First-principles data

DFT (r2SCAN) predicts that tetragonal Ru2Al3 (I4/mmm) (-1.5% (001) biaxial strain, out-of-plane dimension fixed) has an average nearest-neighbor distance ⟨dNN⟩ of 2.514 angstrom, a minimum first-shell distance around Ru of 2.487 angstrom and a longest Ru bond length in the first coordination shell of 3.032 angstrom.